DFT results

| compound | space group | functional | result |
|---|---|---|---|
| CaLu₂O₄ | Pnma, orthorhombic | r²SCAN | strongest Raman line 59 cm-1; strongest Raman line percent of area 17; strongest Raman line efficiency 30 ×10⁻⁹ per cm per sr; total Raman efficiency 180 ×10⁻⁹ per cm per sr; mean electronic permittivity 4.00 |
| stannite copper cadmium germanium selenide | I-42m, tetragonal | r²SCAN | thermal pressure at 300 K (a) 1.9 MPa/K; thermal pressure at 300 K (b) 1.9 MPa/K; thermal pressure at 300 K (c) 1.7 MPa/K |